Calculated properties

FeSi2 in Cmce by BEEF-vdW (remark: doubtful: it includes the strain energy of another functional's geometry) -> E_form -0.38 eV/atom; vs measured: formation enthalpy -81.17 kJ/mol (beta-lebanite)
GaInNi6N in F-43m, no. 216 by LAK (remark: doubtful: it includes the strain energy of another functional's geometry) -> E_form -0.06 eV/atom